BaAgGa [P4/nmm] / PBEsol / lowest optical phonon frequency at Γ (imaginary shown as negative): 52.12 cm-1 / 300 K lattice-scattering resistivity in the basal plane: 45.77 uOhm cm / phonon-limited electrical resistivity ρ_c at 300 K: 243.3 uOhm cm / EPC constant λ: 0.683 / 300 K electron mean free path: 2.888 nm
Pt2CuAl [Cmmm] / LDA / lowest optical phonon frequency at Γ (imaginary shown as negative): -30.33 cm-1
LaIrGe3 [I4mm] / r2SCAN / lowest optical phonon frequency at Γ (imaginary shown as negative): 92.89 cm-1
Ta2AlCo5 [C222], +1.2% uniaxial strain along [100] / r2SCAN / lowest optical phonon frequency at Γ (imaginary shown as negative): 95.40 cm-1
ordered Zr0.5Ti0.5GeO4 [Immm], at 5 gigapascals / r2SCAN / lowest optical phonon frequency at Γ (imaginary shown as negative): 54.82 cm-1
ordered In0.75Al0.25As0.75Sb0.25 [Pmm2] / LDA / lowest optical phonon frequency at Γ (imaginary shown as negative): 40.49 cm-1
Ti2CdN [Cmcm], on the lattice of Zr2CdN / PBEsol / lowest optical phonon frequency at Γ (imaginary shown as negative): 38.28 cm-1
CaMn2As2 [P-3m1] / HSE06 (remark: not the ground state) / lowest optical phonon frequency at Γ (imaginary shown as negative): 94.28 cm-1
LaScInN3 [Imm2] / PBEsol / lowest optical phonon frequency at Γ (imaginary shown as negative): 99.05 cm-1
NbCuNi6 [Cmmm], -3% biaxial strain in (001), no Poisson relaxation / PET-OMAD-S (machine-learned potential) / lowest optical phonon frequency at Γ (imaginary shown as negative): 127.3 cm-1
MgTa2C [P63/mmc] / PBEsol / lowest optical phonon frequency at Γ (imaginary shown as negative): 44.35 cm-1 / 300 K lattice-scattering resistivity in the basal plane: 40.12 uOhm cm / phonon-limited electrical resistivity ρ_c at 300 K: 27.23 uOhm cm / EPC constant λ: 0.176 / 300 K electron mean free path: 12.18 nm
CaZrN2 [R-3m], at 4 gigapascals / r2SCAN / lowest optical phonon frequency at Γ (imaginary shown as negative): 147.2 cm-1